At the DFT (r2SCAN) level, the (113) face of Pt₄Si (space group P4/nmm) shows a γ_surf of 1.65 J/m2.
At the r2SCAN, harmonic level, YInS₃ (space group P2₁/m) shows a one-dimensional root-mean-square displacement of indium at 298 K from r2SCAN of 0.1248 angstrom.
At the AMSET without the carriers' screening of phonons (r2SCAN's bands fitted to HSE06's, with spin-orbit coupling) level, BaCaSn (space group Pnma) shows a μ_p at 900 K from AMSET of 4 cm²/(V s), a (S²σ)_max for hole doping (AMSET, T = 900 K) of 5.7 μW/(cm K²), an AMSET thermopower at 900 K for 10¹⁹ cm⁻³ hole doping of 97 μV/K, a figure of merit zT at 900 K and optimal hole doping, using an assumed value of κ_l of 0.43, a μ_h (AMSET, 900 K, second-best axis) of 5 cm²/(V s) and a 1/τ_POP (holes, pure crystal, 900 K) of 327.9 per ps.
Measurements on Ag2CdGeS4 (Pmn21) find a density of 4.8334 g/cm³ (orthorhombic, Pmn2_1, X-ray density). According to r2SCAN+rVV10, Ag2CdGeS4 (space group Pmn21) has a D_calc of 4.86 g/cm^3, an energy relative to competing phases of -9 meV/atom and an atomization energy per atom of 3.43 eV atom⁻¹.